| Formula | Symmetry | Case | Functional | Remark | Vacuum work function [eV] |
|---|---|---|---|---|---|
| hafnium ruthenium antimonide HfRuSb | F-43m | (110) face, 13.2 Å thick | r2SCAN meta-GGA | - | 4.03 |
| titanium chromium aluminum carbide TiCrAlC | P-6m2 | (11-20) face, 4.4 Å thick | r2SCAN meta-GGA | - | 3.69 |
| TiV5W6 | Immm | (001) surface, 6.5 Å film | r2SCAN+SOC | - | 4.95 |
| Ta2NbAsP2 | Amm2 | (010) face, 14.9 Å thick | HSE06 hybrid DFT | - | 4.24 |
| intermetallic Mg3Y3Zn2Al | - | (10-10) thin film, roughly 13 angstroms thick, using the ordered phase's crystallographic axes | optB88-vdW | doubtful: the cells may differ in a second way, such as a distortion that only some of them made, so their differences needn't come from the stated change | 3.29 |
| Zr8NO2 | - | (10-10) thin film, film thickness ~12 Å, plane indexed on the ordered lattice, S replacing the outermost O atoms | r2SCAN meta-GGA | - | 3.19 |
| intermetallic Sc4PdZnGa2 | - | (11-20) thin film, ~9 Å slab cut parallel to {110} of the cubic parent structure, with In occupying the outermost Ga sites | r2SCAN meta-GGA | - | 3.77 |
| intermetallic FeCo5Ni12 | Cmmm | (010) face, 10.5 Å thick | r2SCAN+rVV10 | - | 4.58 |
| radium tungsten fluoride RaWF6 | R-3m | (11-20) face, 3.8 Å thick | r2SCAN meta-GGA | - | 3.35 |
| NbPdZn2 | - | (110) film, about 8 Å thick (on the ordered crystal's own axes), with Ta for the outermost Nb | HSE06 hybrid DFT | - | 4.37 |
| intermetallic Sc6MnGa5 | Immm | (001) face, 20.8 Å thick | HISS | - | 4.05 |
| intermetallic Ni2AuCu | I-4m2 | (100) face, 3.7 Å thick | DFT (PBEsol) | - | 5.11 |
| intermetallic FeCo6Pd | P3m1 | (11-20) face, 3.8 Å thick | r2SCAN meta-GGA | - | 4.43 |
| intermetallic Pd2Ag5 | C2/c | (001) face, 3.7 Å thick | HSE06 hybrid DFT | doubtful | 4.01 |
| intermetallic IrAg2CuAl4 | P3m1 | (11-20) face, 6.3 Å thick | r2SCAN meta-GGA | doubtful: the cells may differ in a second way, such as a distortion that only some of them made, so their differences needn't come from the stated change | 4.64 |
| ZrNb3N4 | P-6m2 | (11-20) surface, 7.5 Å film | DFT (PBEsol) | - | 3.89 |
| calcium gold antimonide CaAuSb | - | (10-10) thin film, around 8 angstroms thick, outermost gold swapped out for mercury | N12-SX | doubtful: this k-mesh is coarse for a metal | 4.39 |
| Sc2SeS | R3m | (11-20) face, 7.3 Å thick | mTASK | - | 2.31 |
| intermetallic Y3RhGa3Sn2 | P-62m | (10-10) face, 18.6 Å thick | r2SCAN meta-GGA | - | 3.50 |
| intermetallic ZrCuGa | F-43m | (110) face, 10.5 Å thick | DFT-LDA | - | 4.17 |
| Sr8Ag | I4/mmm | (001) surface, 4.4 Å film | HSE06 hybrid DFT | - | 2.56 |
| scandium hafnium zirconium nitride Sc3Hf2ZrN6 | C2/m | (010) face, 9.5 Å thick | HSE06 hybrid DFT | doubtful: the k-mesh, or the interpolation on it, may be too coarse | 2.69 |
| yttrium aluminum selenide Y3AlSe2 | - | (001) thin film, roughly 13 angstroms thick, using the ordered phase's crystallographic axes | DFT-LDA | - | 3.15 |
| YIrGe | Pnma | (010) surface, 8.5 Å film | HSE06 hybrid DFT | - | 3.66 |
| VPt3S2Se6 | Pm | 2D sheet, 2-layer stack | rVV10 | - | 5.20 |
| LaIn | - | (110) film, about 14 Å thick, with Ga for the outermost In | AM05 | - | 2.39 |
| NbCo2 | P63/mmc | (10-10) surface, 12.2 Å film | DFT (PBEsol) | - | 4.31 |
| YbZnPb | P63mc | (10-10) surface, 16.3 Å film | DFT-LDA | - | 4.41 |
| tantalum molybdenum boride TaMoB | Cmcm | (001) face, 7.9 Å thick | rev-vdW-DF2 | - | 4.14 |
| Ru2IrCo | P-6m2 | (11-20) surface, 4.0 Å film | HSEsol | - | 4.78 |
| calcium ruthenium copper silicide CaRuCuSi2 | I-4m2 | (100) face, 6.0 Å thick | HSE03 | - | 3.95 |
| intermetallic SrIn5 | P6/mmm | (10-10) face, 9.0 Å thick | r2SCAN meta-GGA | - | 3.86 |